Simulation summary

TaPd2Zn (P4/mmm, #123) was studied in LDA (VWN) (remark: doubtful), where its mean Fermi velocity equals 5.464 10⁵ m/s.